Simulation summary

a Hf3FeN(130) slab (Cmcm, #63) was studied in RPBE (remark: on (130), nearest to Fe and Hf, at a higher saddle than the lowest, with the bond at 1.16 Å), where its ETS for N2 dissociation in RPBE equals -0.896 eV.